First-principles data

hafnium trisulphide [P2$_{1}$/m], substitutional C impurity at the S site (site 2 of 3), 1 in every 24 substituted by DD-RSH-CAM+SOC → calculated largest gap near E$_{F}$ 1.959 eV, calculated energy gap between occupied and unoccupied states 1.959 eV; vs expt.: undoped HfS3 (ZrSe3 type, P21/m): optical gap = 2.8 eV (optical absorption)
(11$\bar{2}$0)-oriented Co$_{2}$NiRu$_{3}$ surface [P3m1], 7.9 Å slab by DFT-HSE06 (remark: doubtful: it includes the strain energy of another functional's geometry) → surface energy σ 2.6 J/m^2
C$_{3}$OSc$_{8}$ [R$\bar{3}$m], substitutional In impurity at the Sc site (next to 3 C), 1 in every 16 substituted by TM (remark: doubtful: it includes the strain energy of another functional's geometry) → substitution energy E$_{sub}$ 1.5 eV
keatite (silicon dioxide), substitutional Cr impurity at the Si site (site 1 of 2), 1 in every 12 substituted by DFT (LDA) → calculated energy gap between occupied and unoccupied states 1.116 eV